At the r2SCAN level, the La-Ru-Pb compound La5RuPb3 in P63/mcm shows a 5d-projected electron count per La site in the occupied bands of 2.0, a barycentre of the filled part of the La 5d band referenced to the Fermi energy of -1.57 eV, a 4f-projected electron count per La site in the occupied bands of 0.2, a barycentre of the filled part of the La 4f band referenced to the Fermi energy of -1.14 eV, a 4d-projected electron count per Ru site in the occupied bands of 7.4 and a barycentre of the filled part of the Ru 4d band referenced to the Fermi energy of -1.81 eV.
According to r2SCAN+rVV10, ordered Sn0.25Ge0.75Se in Pmn21 has an average volume per atom of 30 Å3/atom.
According to r2SCAN, Sc5Mg4Zr in P4/mmm has a ρλ product along the least favorable axis of 53.6 ×10⁻¹⁶ Ω m².
At the r2SCAN+rVV10 level, BaCuCl3 (barium copper chloride) in P21/c shows an average volume per atom of 26 Å3/atom.
According to r2SCAN+rVV10, Cs4AuCl3 (cesium gold chloride) in Cmmm has a me* (DOS) of 1.4 m0, a NC (300 K) of 4e+19 cm⁻³, a spacing of the two lowest CBs of 0.42 eV, a hole effective mass mh* of 4.3 m0, an effective hole mass for density of states calculations of 5.3 m0 and an effective density of states in the valence band at 300 K of 3e+20 cm⁻³.
At the r2SCAN level, the Nb-Mn-Ga compound NbMnGa in Imma shows a bulk modulus K of 142 GPa.
According to r2SCAN+U, Cu3Bi2Ca2Sr2O10 in I4/mmm has a mean atoms-in-molecules (AIM) basin volume for Sr of 16.1 Å^3, a mean atoms-in-molecules (AIM) basin volume for Ca of 10.9 Å^3, a mean atoms-in-molecules (AIM) basin volume for Bi of 23.3 Å^3, a mean atoms-in-molecules (AIM) basin volume for Cu of 10.0 Å^3 and a mean atoms-in-molecules (AIM) basin volume for O of 13.5 Å^3.
According to r2SCAN, the La-Y-Mg-Zn compound LaYMgZn in F-43m has an absorptive part of the interband relative permittivity at 0.5 eV of 78, an absorptive part of the interband relative permittivity at 0.75 eV of 34, an absorptive part of the interband relative permittivity at 1 eV of 23, an absorptive part of the interband relative permittivity at 1.25 eV of 23, an absorptive part of the interband relative permittivity at 1.5 eV of 21 and an absorptive part of the interband relative permittivity at 2 eV of 19.